First-principles data

We ran hybrid DFT (HSE06) on chromium at the indium position in bixbyite diindium trioxide (on the In site with 6 O neighbours at a mean 2.19 Å, net spin 2 μB at charge +1 and 3 μB at charge 0, in a metastable form at charge 0) and found that its ε(0/+) − E_v is 1.52 eV and its E_c − ε(0/+) is 1.09 eV.
We ran harmonic transition-state theory on r2SCAN+rVV10//rev-vdW-DF2 on AlHBr(ads) → AlBr(ads) + H(ads) on the Mo(110) surface (remark: the same calculation in rev-vdW-DF2 missed its lab check on barriers; a bond is so stretched that an adsorbate may be little more than its pieces) and found that its base-10 logarithm of the forward reaction rate constant in s⁻¹ at 200 °C is 11.8, its base-10 logarithm of the forward reaction rate constant in s⁻¹ at 300 °C is 12.1 and its base-10 logarithm of the forward reaction rate constant in s⁻¹ at 400 °C is 12.3.
When an F atom (bonded to Hf of the surface) of intact adsorbed ClF3 on OH-terminated m-HfO2(-111) (terminal OH: 2.3 nm⁻², bridging OH: 2.3 nm⁻²) (coverage 0.76 per nm²) is calculated with PBEsol ΔSCF on r2SCAN+rVV10 geometries (remark: not checked against measurements; partly dissociated, with a bond stretched by over 18%; at best metastable, as a reacted form is lower; less sure, as electrons probably drifted into a level that the hole pulls down), the F 1s core-level shift relative to F bonded to Cl in gas-phase ClF3 (heavy-atom neighbor at 1.71 Å) is -2.94 eV.
When the gas-phase dissociative electron attachment e⁻ + TaCl2(OEt) → TaCl(OEt)⁻ + Cl is calculated with PBE0-D3(BJ)//ωB97X-D3(BJ) (remark: not checked against measurements; a ground state's spin is unsure), the thermochemical threshold E_th(0 K) is 3.95 eV.
When triplatinum tetroxide in Pm-3n (r2SCAN structure) is calculated with r2SCAN + SOC + Boltzmann transport with a constant mean free path (remark: the same calculation in r2SCAN missed its lab check), the ordinary low-field Hall coefficient R_H at 295 K (negative for electrons) is 1.01 ×10⁻¹⁰ m³/C.
When F⁻-mediated hydrolysis of the Si–Ge linkage in the SiGe model compound Si(GeH3)(OH)2-GeH3 under aqueous conditions (3 further explicit waters, etchant at 1 mol/L, an alternative to the lowest path found, associative path) is calculated with LC-ωPBE-D3(BJ)/SMD//B3LYP-D4 (remark: this method missed its lab check; ωB97M-V's barriers for Ge and SiGe are far above those from measured etch rates), the free energy of activation ΔG_act (25 °C, max. rise from reactants or any prior minimum) is 76.1 kJ/mol.
We ran DD-r2SCAN on boron at the silicon position in α-quartz silicon(IV) oxide (net spin 2 μB at charge +1 and 1 μB at charge 0, in a metastable form at charge 0) (remark: the same atoms are lower as another defect; such barriers missed their lab check, and real ones can be far lower) and found that its hole capture barrier E_b (classical, CCD, initial charge state q = 0) is 0.02 eV and its Marcus-theory energy barrier to hole capture, initial charge 0 is 0.00 eV.
When gaseous Te(CF3) (name: (trifluoromethyl)tellurium) is calculated with binary-encounter-Bethe (BEB) theory on Hartree-Fock orbitals with an ωB97M-V threshold (remark: not checked against measurements), the total electron ionization (EI) cross-section maximum is 8.40 Å² and the peak position of the electron-impact ionization cross section is 86 eV.
We ran a collision-limit estimate on PBE0-D3(BJ) on the gas-phase reaction WO3 → WO2 + O (remark: not checked against measurements) and found that its common logarithm of an upper bound on the high-pressure-limit rate constant in s⁻¹ at 200 °C is -46.8, its common logarithm of an upper bound on the high-pressure-limit rate constant in s⁻¹ at 300 °C is -35.6 and its common logarithm of an upper bound on the high-pressure-limit rate constant in s⁻¹ at 400 °C is -27.7.
When the reaction WCl5* + Si* → WCl4* + SiCl* on the W(110) surface is calculated with rev-vdW-DF2 (remark: this method missed its lab check; a lower minimum lies just before the saddle; only an estimate, as no saddle converged), the activation energy E_a (reference: reactants adsorbed separately) is 0.76 eV.
When gaseous FeH(CO)4 (name: tetracarbonylhydridoiron) is calculated with binary-encounter-Bethe (BEB) theory on Hartree-Fock orbitals with an ωB97M-V threshold (remark: not checked against measurements; its ionization threshold is unsure; Hartree-Fock's electronic state may differ from DFT's), the total electron-impact ionization cross section at 70 eV is 12.3 Å², the total electron-impact ionization cross section at 100 eV is 13.0 Å², the total electron-impact ionization cross section at 200 eV is 11.7 Å², the total electron-impact ionization cross section at 500 eV is 7.61 Å² and the total electron-impact ionization cross section at 1000 eV is 4.82 Å².
When the reaction Ga (adatom) + Al (top layer) → Ga (top layer) + Al (adatom) (an adatom's exchange into the top layer) on bare AlAs(110) (1.36 nm² cell) is calculated with transition-state theory on HSE06-D3(BJ)//r2SCAN+rVV10 (remark: not checked against measurements), the log10 k (k in s⁻¹) at 400 °C is 1.5, the log10 k (k in s⁻¹) at 550 °C is 3.6 and the log10 k (k in s⁻¹) at 700 °C is 5.0.
When wurtzite Al0.75Sc0.25N with Be on 6.25% of the cation sites and compensating vacancies on 2.08% of the N sites (stress-free, one quasi-random Al33Sc12Be3N47 cell, single domain) is calculated with r2SCAN+rVV10 (remark: not checked against measurements), the stiffness coefficient C11 is 296 GPa, the stiffness coefficient C12 is 131 GPa, the stiffness coefficient C13 is 119 GPa, the stiffness coefficient C33 is 242 GPa and the stiffness coefficient C44 is 94 GPa.
We ran DD-PBE0 on nitrogen incorporated in place of oxygen in an amorphous oxide of In, Ga and Zn in the atomic ratio 2:1:2 (at an O site originally bonded to Zn at 1.96 Å, In at 2.10 Å, In at 2.18 Å, In at 2.33 Å, Fermi level at the conduction band minimum, against ½N2 and ½O2) (remark: a learned potential made the glass; not checked against measurements, and a related check on crystals missed; a single hole may be bound too weakly; one site in one model; may include the glass's own relaxation) and found that its defect formation energy, q = 0 is 4.75 eV.
We ran r2SCAN ΔSCF on r2SCAN+rVV10 geometries on a surface Ru atom (bonded to 9 Ru, and to 2 O of the adsorbate; 0.1 Å above the adsorbate-free surface's top heavy atom; one of 2 alike) beside reacted O3 (split into 3 × O (on Ru)) on pristine ruthenium (0001) substrate (coverage 0.99 per nm²) (remark: other products may be lower) and found that its Ru 3d5/2 binding energy (referenced to the Fermi level, calibrated to one measured line) is 280.26 eV, its Ru 3d5/2 CLS relative to the substrate component is 0.27 eV, its initial-state part of BE(Ru 3d5/2) − BE(substrate Ru 3d5/2) is 0.36 eV and its final-state component of the Ru 3d5/2 CLS (referenced to the substrate line) is -0.09 eV.
When argon in an interstitial position in LiNbO3-type lithium metatantalate is calculated with DD-RSH-CAM (remark: the carriers may be the host's own; a lower state may be missing; the guest may have taken a host atom's site; this method missed its lab check), the ε(3+/4+) − E_v is 1.98 eV, the E_c − ε(3+/4+) is 4.65 eV, the ε(2+/3+) − E_v is 2.32 eV, the E_c − ε(2+/3+) is 4.30 eV, the ε(0/2+) − E_v is 2.58 eV and the E_c − ε(0/2+) is 4.04 eV.
We ran PBE0-D3(BJ) on the gas-phase reaction SeEt2 → SeEt + Et and found that its enthalpy of bond dissociation at 298 K is 260.1 kJ/mol and its molar reaction entropy Δ_rS_m at 298 K and 1 bar is 193 J/(mol K).
When a single Al adatom on the fcc Al (331) surface (in a larger cell of 135 sites, ideal cut) is calculated with DFT (PBEsol) (remark: the same calculation in r2SCAN missed its lab check; a lower path may exist), the migration barrier across [-110] is 0.81 eV.
When loss of one Cl atom from adsorbed SiCl3OCH3 to the surface, forming SiCl2OCH3* and Cl*, on Si-terminated TaSi2(10-12) is calculated with r2SCAN+rVV10//rev-vdW-DF2 (remark: the same calculation in rev-vdW-DF2 missed its lab check), the intrinsic activation energy of the surface step, from the adsorbed reactant is 0.65 eV and the transition-state energy relative to the gas-phase reactant is 0.13 eV.
When a Zn atom (bonded to 5 O; 3.56 Å from the defect) at an O vacancy holding two H (charge 0; as two H on metals; the missing O was bonded to 1 In and 3 Zn; nearest metals Zn at 2.0 Å, Zn at 2.1 Å, In at 2.4 Å, Zn at 2.6 Å and Zn at 2.6 Å) in amorphous indium zinc oxide with an atomic In:Zn ratio of 1:5 is calculated with DFT (r2SCAN) (remark: such values missed their lab check; a learned potential made the glass), the C_Q(⁶⁷Zn) is 19.1 MHz and the asymmetry parameter η of the electric field gradient tensor is 0.46.
When an O atom (bonded to 1 Ga and 2 Zn; 2.73 Å from the defect) at an O vacancy (charge 0; the missing O was bonded to 2 Ga and 1 Zn; nearest metals Ga at 1.3 Å, Ga at 1.7 Å, Zn at 2.3 Å, Ga at 3.1 Å and Zn at 3.1 Å) in amorphous indium gallium zinc oxide with an atomic ratio of In:Ga:Zn = 1:3:6 is calculated with DFT (r2SCAN) (remark: not checked against measurements; a learned potential made the glass; with the core hole its sign may differ), the O 1s binding energy shift in the initial-state approximation, relative to the O mean in the pristine film is -0.17 eV and the O 1s binding energy shift without final-state effects, relative to the same atom in the absence of the defect is 0.08 eV.
When the rough fcc Rh(110) surface with 0.5 monolayer of self-adatoms randomly distributed over lattice sites (mean of 2 samples, 123 Å² surface cell) is calculated with DFT (r2SCAN) (remark: not checked against measurements), the k∥-conserving fraction of electron reflection is 0.42 and the fraction of electrons reflected into a different band is 0.44.
When the aqueous cleavage of the Ti-N bond of Ti(OH)3-NHTi(OH)3 (a cluster model of the oxidised surface of a nitride of Ti) by HCl (3 further explicit waters, etchant at 1 mol/L, its parts already together, a path on which the metal first binds the new group) is calculated with LC-ωPBE-D3(BJ)/SMD//B3LYP-D4 (remark: this method missed its lab check; the change with temperature is unreliable; the metal has fewer neighbors than in many solids, so may react far more easily than its film; the metal may hold too few waters; ωB97M-V's barriers on metals are below measured ones; forms with a further bridge, which can be much lower, were left out), the decadic logarithm of the Eyring–Polanyi rate per bond in s⁻¹ at 80 °C with the pre-formed etchant complex at 1 mol dm⁻³ is 8.0.
We ran optB88-vdW//rev-vdW-DF2 on HCN adsorbed on the Al/Co-terminated CoAl(110) surface (remark: the same calculation in rev-vdW-DF2 missed its lab check) and found that its chemisorption or physisorption energy (negative if bound) is -2.17 eV and its formation energy (gas-phase references: CH4, NH3, H2) is 0.93 eV.